First-principles data

* ZrSnSe2S2 in Pm, 3:3 superlattice: PBE+D3(BJ) cell volume per atom 23.8 Å³ per atom
* MgCdSi2As2P2 in P-4, 2:2 superlattice: DFT-r2SCAN cell volume per atom 22.3 Å³ per atom